Calculated properties

- TaON [I41md, No. 109], 600 K: r2SCAN cubic-to-harmonic force ratio in percent at classical thermal displacements 18, four-phonon scattering as a percentage of all scattering of heat-carrying phonons 18, percentage contribution of tunneling to thermal conductivity 8
- BaNd2MnS5 [I4/mcm, No. 140]: r2SCAN mean phonon frequency ⟨ω⟩ for Ba atoms 72 cm⁻¹, mean phonon frequency ⟨ω⟩ for Nd atoms 106 cm⁻¹, mean phonon frequency ⟨ω⟩ for Mn atoms 186 cm⁻¹, mean phonon frequency ⟨ω⟩ for S atoms 209 cm⁻¹
- TaNb3(PO4)6 [R3, No. 146]: HSE06 electronic contribution to the dielectric constant 3.72, real part of the refractive index 1.93, birefringence magnitude 0.270, sub-bandgap reflectance 0.101, αe 55.6 Å³ per formula unit
- Ruddlesden-Popper Sr2SnO4 [I4/mmm, No. 139], conduction electrons: r²SCAN + SOC thermopower at 600 K for a doping level of 1e+18 cm⁻³ -456 μV K⁻¹, thermopower at 600 K for a doping level of 1e+19 cm⁻³ -262 μV K⁻¹, thermopower at 600 K for a doping level of 1e+20 cm⁻³ -99 μV K⁻¹
- LiGdP4O12 [C2/c, No. 15], 300 K: r2SCAN median free path of the heat carriers 33 nm, median speed of heat-carrying phonons 2.9 km s⁻¹, median lifetime of the phonons responsible for heat conduction 9.1 ps
- IrAl4Ge [I41/amd]: r2SCAN temperature coefficient of resistivity at 300 K 0.39 % per K, specific electrical resistance at 77 K 2.1 uOhm cm, 300 K resistivity of a 8 nm line along the most conductive of the three axes 43 uOhm cm, electronic mean free path λ at T = 300 K weighted by contribution to the current 11 nm, transport relaxation time τtr (Drude model, 300 K) 12 fs, electronic thermal conductivity κe at 300 K estimated using the Wiedemann-Franz law 43 W/mK
- Ba2CuO2Cl [R-3m, No. 166], p-type carriers: r²SCAN + SOC (remark: The holes are so heavy that they may hop rather than move in bands, which the calculation assumes) thermopower at 600 K for a doping level of 1e+18 cm⁻³ 868 μV K⁻¹, thermopower at 600 K for a doping level of 1e+19 cm⁻³ 669 μV K⁻¹, thermopower at 600 K for a doping level of 1e+20 cm⁻³ 471 μV K⁻¹, thermopower at 600 K for a doping level of 1e+21 cm⁻³ 270 μV K⁻¹
- NaCaAsO4 [Pnma, No. 62]: r2SCAN highest polar LO phonon frequency 899 cm⁻¹
- ordered Cd0.5Zn0.5Te [Cm, No. 8]: HSE06 + SOC undoped thermopower S at 900 K with relaxation time inversely proportional to the DOS -878 μV K⁻¹
- luzonite-type In0.75Ga0.25As [P-43m, No. 215]: r²SCAN+rVV10 average phonon frequency 155 cm⁻¹, Debye temp. (from avg. phonon frequency) 297 K, max. phononic bandgap width 0 cm⁻¹, phonon zero-point energy EZP 28.8 meV/atom, constant-volume specific heat (Cv, 298 K) 0.264 J/(g K)
- Sr2V(BO3)2 [R-3m]: r²SCAN+U (remark: has imaginary modes; without LO-TO splitting) ω_max(Γ) 1250 cm⁻¹
- InGaO3 [R-3, No. 148], 600 K: r2SCAN lattice heat conductivity 5.4 W/mK, lattice thermal conductivity without isotope scattering 5.4 W/mK, lattice thermal conductivity at a grain size of 100 nm 3.8 W/mK, thermal diffusivity due to phonons 1.6 mm²/s, volumetric specific heat at constant volume 3.47 MJ/(m³ K), heat-capacity-weighted relative anharmonic linewidth (% of phonon frequency) 4.7
- AgB2O4 [I-42d, No. 122]: r2SCAN mean phonon frequency ⟨ω⟩ for Ag atoms 157 cm⁻¹, mean phonon frequency ⟨ω⟩ for B atoms 823 cm⁻¹, mean phonon frequency ⟨ω⟩ for O atoms 582 cm⁻¹
- CsAuC2 [P4/mmm, No. 123]: r2SCAN average self-force constant of Cs 22 N/m, average self-force constant of Au 219 N/m, average self-force constant of C 582 N/m
- Mg6CdZnO8 [P4/mmm, No. 123]: r2SCAN electronic contribution to the dielectric constant 3.51, ionic dielectric constant ε_ion 11.0, real part of the refractive index 1.87, birefringence magnitude 0.008, sub-bandgap reflectance 0.092, αe 17.4 Å³ per formula unit
- Sr4AsNTe [Cmcm, No. 63]: r²SCAN+rVV10 (remark: has imaginary modes; without LO-TO splitting) ω_max(Γ) 463 cm⁻¹
- hexagonal diamond Si [P63/mmc, No. 194], 300 K: r2SCAN ω at 50% κph accumulation (100 nm grains) 166 cm⁻¹, ω at 90% κph accumulation (100 nm grains) 338 cm⁻¹
- BaTi8O16 [P-1, No. 2]: HSE06 electronic contribution to the dielectric constant 5.48, real part of the refractive index 2.34, birefringence magnitude 0.589, sub-bandgap reflectance 0.161, αe 43.9 Å³ per formula unit
- Ti2Fe3Sb2 [R3m, No. 160]: r2SCAN vib. free energy (50 K) 37 meV/atom, vib. free energy (100 K) 35 meV/atom, vib. free energy (200 K) 21 meV/atom, vib. free energy (298 K) -3 meV/atom, vib. free energy (600 K) -119 meV/atom, vib. free energy (1000 K) -333 meV/atom
- LiNb3O8 [C2/c, No. 15], p-type carriers: r²SCAN + SOC thermopower at 600 K for a doping level of 1e+18 cm⁻³ 787 μV K⁻¹, thermopower at 600 K for a doping level of 1e+19 cm⁻³ 589 μV K⁻¹, thermopower at 600 K for a doping level of 1e+20 cm⁻³ 392 μV K⁻¹, thermopower at 600 K for a doping level of 1e+21 cm⁻³ 204 μV K⁻¹
- ordered GaSe0.5S0.5 [P-3m1, No. 164]: r²SCAN+rVV10 average self-force constant of Ga 162 N/m, average self-force constant of Se 145 N/m, average self-force constant of S 135 N/m
- CdC7H2O6·3H2O [P1, No. 1]: r2SCAN (remark: signs depend on the cell's orientation) piezoelectric stress coefficient e31 0.42 C/m2, piezoelectric stress coefficient e32 0.22 C/m2, piezoelectric stress coefficient e33 -0.10 C/m2, piezoelectric stress coefficient e34 0.09 C/m2, piezoelectric stress coefficient e35 -0.10 C/m2, piezoelectric stress coefficient e36 -0.21 C/m2
- Ta3AlC2 [P63/mmc]: r2SCAN dω_max/dP 3.6 cm-1/GPa, Grueneisen coefficient of the highest-lying vibrational mode 1.23, lowest Grüneisen parameter among modes from 50 cm-1 upward 1.0, B0 238 GPa
- Sr4OF6 [P42/nmc, No. 137], conduction electrons: HSE06 + SOC thermopower at 600 K for a doping level of 1e+18 cm⁻³ -506 μV K⁻¹, thermopower at 600 K for a doping level of 1e+19 cm⁻³ -310 μV K⁻¹, thermopower at 600 K for a doping level of 1e+20 cm⁻³ -134 μV K⁻¹
- monoclinic AlNbO4 [C2/m], at 600 K: r2SCAN single-grain lattice thermal conductivity κl (a axis, 100 nm grain) 3.4 W/mK, intragrain lattice thermal conductivity along b for a grain size of 100 nm 5.2 W/mK, c-axis κph within one 100 nm crystallite 3.9 W/mK
- SnB2O3F2 [P31m, No. 157]: r2SCAN minimum B–F interatomic distance 1.41 Å, minimum B–O interatomic distance 1.47 Å, minimum Sn–O interatomic distance 2.27 Å
- Ga2Se2S [Cc, No. 9], conduction electrons: r²SCAN + SOC maximum S²σ/τ at 300 K for abs(S) ≥ 100 μV/K 1.9 ×10¹⁰ W/(m K² s), maximum S²σ/τ at 600 K for abs(S) ≥ 100 μV/K 5.1 ×10¹⁰ W/(m K² s)
- MgNb2O6 [P21/c]: r2SCAN average self-force constant of Mg 183 N/m, average self-force constant of Nb 492 N/m, average self-force constant of O 226 N/m
- Sr3GeO [Pnma], at 600 K: r²SCAN+rVV10 cubic-to-harmonic force ratio in percent at classical thermal displacements 24, four-phonon scattering as a percentage of all scattering of heat-carrying phonons 21, percentage contribution of tunneling to thermal conductivity 31
- InCrF6 [R-3, No. 148], 600 K: r²SCAN+U lattice heat conductivity 3.1 W/mK, lattice thermal conductivity without isotope scattering 3.2 W/mK, lattice thermal conductivity at a grain size of 100 nm 2.6 W/mK, thermal diffusivity due to phonons 1.0 mm²/s, volumetric specific heat at constant volume 3.00 MJ/(m³ K), heat-capacity-weighted relative anharmonic linewidth (% of phonon frequency) 6.1
- Nb2P4O15 [P21, No. 4], conduction electrons: r²SCAN + SOC (remark: The electrons are so heavy that they may hop rather than move in bands, which the calculation assumes) thermopower at 600 K for a doping level of 1e+18 cm⁻³ -713 μV K⁻¹, thermopower at 600 K for a doping level of 1e+19 cm⁻³ -514 μV K⁻¹, thermopower at 600 K for a doping level of 1e+20 cm⁻³ -315 μV K⁻¹, thermopower at 600 K for a doping level of 1e+21 cm⁻³ -111 μV K⁻¹
- Ag2F3 [C2/c, No. 15]: r²SCAN and HSE06 ν of the strongest IR band 406 cm⁻¹, integrated intensity of the strongest infrared absorption band 284 km/mol, summed IR intensity ΣI_IR 957 km/mol, highest polar LO phonon frequency 498 cm⁻¹